Computed values

* (001)-oriented Cu2InSn surface [Pmmn], film thickness 7.1 Å: DFT-PBEsol (remark: doubtful) electronic density of states near the Fermi level (within about 0.2 eV) 0.380 states/eV per atom
* (101)-oriented YAuBi2 surface [P4/nmm], film thickness 8.3 Å: PET-OMat-S (machine-learned potential) surface energy per unit area 0.5 J/m^2
* Nb3Se4 [P6_3/m], lutetium substituting for niobium, 1/12 substitution: r²SCAN+SOC (remark: doubtful: it includes the strain energy of another functional's geometry) substitution energy -1.6 eV
* Hf5In3, (110) slab, parent-cubic {100} orientation, thickness of about 11 Å, with replacement of the outermost indium by tin: WC vacuum work function 3.7 eV
* Y3Sc2In2N7 [R3m], neutral hydrogen in an interstitial position, 42-site supercell: TM (remark: doubtful) total magnetization of the cell 0.356 μ_B, maximum local spin moment 0.031 μ_B
* CsRbIn2O2 [Cm]: HSE03+SOC computed min. direct gap 1.783 eV, reciprocal of the direction-averaged inverse hole effective mass 1.040 mₑ
* Ag2TeSe4 [Pbam], antimony substituting for selenium (2-fold site), 1/16 substitution: DFT (r2SCAN) average distance from the impurity site to its closest neighbour 2.471 Å
* Sc4Al3N7 [C2/m], neutral Al vacancy (site 1 of 2), 42-atom cell: DFT-PBEsol (remark: doubtful) total magnetization of the cell 0.163 μ_B, maximum local spin moment 0.026 μ_B
* Hf5Ta2C7 [P-1]: hybrid DFT (HSE06) electronic density of states near the Fermi level (within about 0.4 eV) 0.159 states/eV per atom
* BaSn2Te3 [Pmc2_1], neutral tellurium self-interstitial, 24-site supercell: DD-PBE0 computed maximum bandgap in the neighbourhood of the Fermi energy 0.751 eV, computed energy of the lowest unoccupied state relative to the highest occupied state 0.751 eV
* (001)-oriented Au2Pd3Sn2 surface [C2/m], film thickness 6.5 Å: r²SCAN+SOC surface energy per unit area 0.9 J/m^2
* IrPtGe [F-43m], Ni substituting for Pt, 1 in 8: DFT (r2SCAN) electronic density of states near the Fermi level (within about 0.4 eV) 0.341 states/eV per atom
* (010)-oriented Ca3Cu2O5 surface [Immm], film thickness 7.6 Å: hybrid DFT (HSE06) (remark: doubtful: this k-mesh is coarse for a metal) E_vac − E_CBM 4.0 eV
* Zr3Sn [Pmmn]: DFT (r2SCAN) electronic density of states near the Fermi level (within about 0.4 eV) 0.836 states/eV per atom
* CaCoF4 [I41/a]: HSEsol maximum local spin moment 2.683 μ_B
* TaRhCoZn [I-4m2]: HISS electronic density of states near the Fermi level (within about 0.4 eV) 0.244 states/eV per atom
* Ca6SiGeN6 [R3]: DD-r²SCANH computed VBM–CBM gap 1.5 eV
* Ta2Pd9Te [P4/mmm], neutral palladium-on-tantalum antisite, 24-site supercell: DFT (r2SCAN) (remark: doubtful) electronic density of states near the Fermi level (within about 0.4 eV) 0.437 states/eV per atom
* Sc4Cu3AgO8 [R-3m]: hybrid DFT (HSE06) V/N 13 Å3/atom
* Mo2ReSnS8 [Imm2]: rVV10 electronic density of states near the Fermi level (within about 0.4 eV) 0.140 states/eV per atom
* TiGeO4 [I4_1md], gallium substituting for germanium, 1/8 substitution: DFT (r2SCAN) a 6.368 Å, c-axis length 5.880 Å, average of the 6 shortest interatomic distances from the doping site 1.976 Å, relative variation of the volume per atom 0.587 %
* (010)-oriented Pb3Sn2S2Te3 surface [Cm], film thickness 4.4 Å: DFT (LDA) (remark: doubtful: it includes the strain energy of another functional's geometry) surface energy per unit area 0.3 J/m^2
* Ga3AlN2As2 [Pm], neutral aluminum-on-arsenic antisite (next to 1 Al and 3 Ga), 32-atom supercell, elemental reference states: hybrid DFT (HSE06) (remark: doubtful: it includes the strain energy of another functional's geometry) E_form 1.8 eV
* Zr2S3 [C2/m], neutral zirconium vacancy defect (site 3 of 3), 30-atom supercell, S-rich conditions: TM (remark: doubtful: it includes the strain energy of another functional's geometry) E_form -1.3 eV